Computed values

r2SCAN predicts that MgGeB2O6 (No. 15) (absolute temperature 300 K) has a lattice thermal conductivity (k_L) of 14 W/m-K, a lattice thermal conductivity κ_pure of isotopically pure material of 14 W/m-K, a lattice thermal conductivity at a grain size of 100 nm of 7.6 W/m-K, a lattice component of thermal diffusivity of 5.1 mm²/s, a constant-volume heat capacity of 2.77 MJ/(m³ K) and a heat-capacity-weighted relative anharmonic linewidth (% of phonon frequency) of 1.4. r2SCAN predicts that chalcocyanite (copper sulfate) (absolute temperature 600 K) has a lattice thermal conductivity (k_L) of 1.5 W/m-K, a lattice thermal conductivity κ_pure of isotopically pure material of 1.5 W/m-K, a lattice thermal conductivity at a grain size of 100 nm of 1.4 W/m-K, a lattice component of thermal diffusivity of 0.47 mm²/s, a constant-volume heat capacity of 3.14 MJ/(m³ K) and a heat-capacity-weighted relative anharmonic linewidth (% of phonon frequency) of 7.0. r2SCAN+rVV10 predicts that CaAgTaS4 (No. 63) (absolute temperature 300 K) has a lattice thermal conductivity κ_L in the a direction of 0.79 W/m-K, a lattice thermal conductivity along [010] of 0.72 W/m-K and a lattice part of the thermal conductivity along c of 1.4 W/m-K. r2SCAN predicts that monoclinic zinc diarsenide (absolute temperature 300 K) has a lattice thermal conductivity κ_L in the a direction of 9.6 W/m-K, a lattice thermal conductivity along [010] of 9.4 W/m-K and a lattice part of the thermal conductivity along c of 12 W/m-K. r2SCAN gives SrAlRuO6 (No. 149) (absolute temperature 600 K) a lattice thermal conductivity (k_L) of 1.8 W/m-K, a lattice thermal conductivity κ_pure of isotopically pure material of 1.8 W/m-K, a lattice thermal conductivity at a grain size of 100 nm of 1.7 W/m-K, a lattice component of thermal diffusivity of 0.63 mm²/s, a constant-volume heat capacity of 2.93 MJ/(m³ K) and a heat-capacity-weighted relative anharmonic linewidth (% of phonon frequency) of 6.8. r2SCAN+U gives LiCaUF8 (No. 82) (absolute temperature 300 K) a lattice thermal conductivity κ_L in the a direction of 2.0 W/m-K, a lattice thermal conductivity along [010] of 2.0 W/m-K and a lattice part of the thermal conductivity along c of 1.6 W/m-K. r2SCAN+rVV10 gives Cs2Pd3S4 (Fmmm) (at 300 K) a lattice thermal conductivity (k_L) of 3.1 W/m-K, a lattice thermal conductivity κ_pure of isotopically pure material of 3.2 W/m-K, a lattice thermal conductivity at a grain size of 100 nm of 2.5 W/m-K, a lattice component of thermal diffusivity of 2.1 mm²/s, a constant-volume heat capacity of 1.48 MJ/(m³ K) and a heat-capacity-weighted relative anharmonic linewidth (% of phonon frequency) of 1.1. r2SCAN predicts that MoO3 (molybdenum trioxide) (No. 7) (absolute temperature 600 K) has a lattice thermal conductivity κ_L in the a direction of 2.4 W/m-K, a lattice thermal conductivity along [010] of 2.8 W/m-K and a lattice part of the thermal conductivity along c of 2.8 W/m-K. r2SCAN gives BaDy2O4 (No. 62) (absolute temperature 300 K) a lattice thermal conductivity (k_L) of 5.8 W/m-K, a lattice thermal conductivity κ_pure of isotopically pure material of 5.8 W/m-K, a lattice thermal conductivity at a grain size of 100 nm of 4.0 W/m-K, a lattice component of thermal diffusivity of 2.5 mm²/s, a constant-volume heat capacity of 2.28 MJ/(m³ K) and a heat-capacity-weighted relative anharmonic linewidth (% of phonon frequency) of 2.3. r2SCAN+U predicts that Mg2NiF6 (No. 136) (absolute temperature 300 K) has a lattice thermal conductivity (k_L) of 14 W/m-K, a lattice thermal conductivity κ_pure of isotopically pure material of 15 W/m-K, a lattice thermal conductivity at a grain size of 100 nm of 10 W/m-K, a lattice component of thermal diffusivity of 4.6 mm²/s, a constant-volume heat capacity of 3.09 MJ/(m³ K) and a heat-capacity-weighted relative anharmonic linewidth (% of phonon frequency) of 1.3. r2SCAN+rVV10 predicts that KBa4Bi3O (No. 140) (absolute temperature 300 K) has a lattice thermal conductivity (k_L) of 1.0 W/m-K, a lattice thermal conductivity κ_pure of isotopically pure material of 1.0 W/m-K, a lattice thermal conductivity at a grain size of 100 nm of 0.74 W/m-K, a lattice component of thermal diffusivity of 0.94 mm²/s, a constant-volume heat capacity of 1.08 MJ/(m³ K) and a heat-capacity-weighted relative anharmonic linewidth (% of phonon frequency) of 1.7. r2SCAN predicts that K2Sm2IrO7 (No. 167) (absolute temperature 600 K) has a lattice thermal conductivity κ_L in the a direction of 1.4 W/m-K, a lattice thermal conductivity along [010] of 1.4 W/m-K and a lattice part of the thermal conductivity along c of 1.9 W/m-K. r2SCAN+rVV10 predicts that K4SnTe2Se2 (Pnma) (at 300 K) has a lattice thermal conductivity κ_L in the a direction of 0.31 W/m-K, a lattice thermal conductivity along [010] of 0.47 W/m-K and a lattice part of the thermal conductivity along c of 0.37 W/m-K. r2SCAN+U predicts that LaNiB3O7 (No. 67) (absolute temperature 300 K) has a lattice thermal conductivity κ_L in the a direction of 11 W/m-K, a lattice thermal conductivity along [010] of 11 W/m-K and a lattice part of the thermal conductivity along c of 11 W/m-K. r2SCAN+rVV10 gives Ba2ZnSbAs (P21/m) (at 300 K) a lattice thermal conductivity κ_L in the a direction of 0.75 W/m-K, a lattice thermal conductivity along [010] of 2.3 W/m-K and a lattice part of the thermal conductivity along c of 0.92 W/m-K. r2SCAN+rVV10 predicts that CsDyS2 (P63/mmc) (at 600 K) has a lattice thermal conductivity κ_L in the a direction of 2.2 W/m-K, a lattice thermal conductivity along [010] of 2.2 W/m-K and a lattice part of the thermal conductivity along c of 1.3 W/m-K. r2SCAN+U gives ZnFeF4 (No. 65) (absolute temperature 300 K) a lattice thermal conductivity (k_L) of 7.0 W/m-K, a lattice thermal conductivity κ_pure of isotopically pure material of 7.0 W/m-K, a lattice thermal conductivity at a grain size of 100 nm of 5.7 W/m-K, a lattice component of thermal diffusivity of 2.3 mm²/s, a constant-volume heat capacity of 3.02 MJ/(m³ K) and a heat-capacity-weighted relative anharmonic linewidth (% of phonon frequency) of 3.4. r2SCAN gives Li6CuB4O10 (No. 2) (absolute temperature 600 K) a lattice thermal conductivity κ_L in the a direction of 2.0 W/m-K, a lattice thermal conductivity along [010] of 2.2 W/m-K and a lattice part of the thermal conductivity along c of 2.3 W/m-K. r2SCAN gives τ4-FeAl3Si2 (No. 60) (absolute temperature 600 K) (remark: metallic, and in good metals electrons carry most of the heat; by r2SCAN, their part is 9.9 W/(m K) at 300 K; the lattice part leaves out scattering by electrons, so may be too high) a lattice thermal conductivity κ_L in the a direction of 3.2 W/m-K, a lattice thermal conductivity along [010] of 3.1 W/m-K and a lattice part of the thermal conductivity along c of 3.1 W/m-K. r2SCAN gives Mg2Ta2O7 (No. 2) (absolute temperature 600 K) a lattice thermal conductivity (k_L) of 2.3 W/m-K, a lattice thermal conductivity κ_pure of isotopically pure material of 2.3 W/m-K, a lattice thermal conductivity at a grain size of 100 nm of 2.1 W/m-K, a lattice component of thermal diffusivity of 0.77 mm²/s, a constant-volume heat capacity of 3.01 MJ/(m³ K) and a heat-capacity-weighted relative anharmonic linewidth (% of phonon frequency) of 6.9. r2SCAN+U gives NiPdV2O8 (No. 164) (absolute temperature 300 K) a lattice thermal conductivity κ_L in the a direction of 11 W/m-K, a lattice thermal conductivity along [010] of 11 W/m-K and a lattice part of the thermal conductivity along c of 10 W/m-K. r2SCAN+U predicts that kotoite-type manganese orthoborate (absolute temperature 300 K) has a lattice thermal conductivity κ_L in the a direction of 4.3 W/m-K, a lattice thermal conductivity along [010] of 4.4 W/m-K and a lattice part of the thermal conductivity along c of 4.0 W/m-K. r2SCAN+U predicts that Ca2Co3O8 (P-1) (at 300 K) has a lattice thermal conductivity (k_L) of 18 W/m-K, a lattice thermal conductivity κ_pure of isotopically pure material of 18 W/m-K, a lattice thermal conductivity at a grain size of 100 nm of 10 W/m-K, a lattice component of thermal diffusivity of 6.5 mm²/s, a constant-volume heat capacity of 2.69 MJ/(m³ K) and a heat-capacity-weighted relative anharmonic linewidth (% of phonon frequency) of 0.74. r2SCAN gives KNaGeO3 (No. 33) (absolute temperature 300 K) a lattice thermal conductivity (k_L) of 1.5 W/m-K, a lattice thermal conductivity κ_pure of isotopically pure material of 1.6 W/m-K, a lattice thermal conductivity at a grain size of 100 nm of 1.4 W/m-K, a lattice component of thermal diffusivity of 0.68 mm²/s, a constant-volume heat capacity of 2.28 MJ/(m³ K) and a heat-capacity-weighted relative anharmonic linewidth (% of phonon frequency) of 4.2.